DFT results

We ran ωB97X-D3(BJ) on gaseous CrO2(OiPr)2 (name: diisopropoxodioxochromium) and found that its net Hirshfeld charge on the Cr atom is 0.77 e, its stockholder (Hirshfeld) charge on each O atom attached solely to the central Cr is -0.30 e and its Hirshfeld charge on each isopropoxo ligand is -0.08 e.